DFT results

Calculations on CuPt-ordered InAlP₂ [R3m] ([0001] axis strained uniaxially by +1%) with PBEsol on HSE06 bands+SOC (remark: doubtful) yield a hole mobility at 300 K (along the stress) of 56.66 cm²/(V s). With PBEsol on HSE06 bands+SOC, we obtain for tetragonal Al₂PBi [I-42d] ([001] axis strained uniaxially by -3%) a hole mobility at 300 K (along the stress) of 1023 cm²/(V s). With PBEsol on HSE06 bands+SOC, we obtain for trigonal GaAl₂P₃ [P3m1] ([0001] axis strained uniaxially by -1.6%) (remark: doubtful) a hole mobility at 300 K (along the stress) of 565.5 cm²/(V s) and a hole mobility at 300 K (across the stress, on average) of 100.3 cm²/(V s). Calculations on gamma-P3N5 [Imm2] (-3% uniaxial strain along [100]) with PBEsol on HSE06 bands+SOC yield a hole mobility at 300 K (along the stress) of 20.62 cm²/(V s).